Calculated properties

Within RPA@r2SCAN, CuAlBr4 (space group I-4) (remark: doubtful: it includes the strain energy of another functional's geometry) is found to have a ΔH<sub>f</sub> of -1.17 eV/atom. Within r2SCAN+SOC, PtLaAsF (space group P4/nmm, tetragonal) (remark: doubtful: it includes the strain energy of another functional's geometry) is found to have a ΔH<sub>f</sub> of -2.14 eV/atom.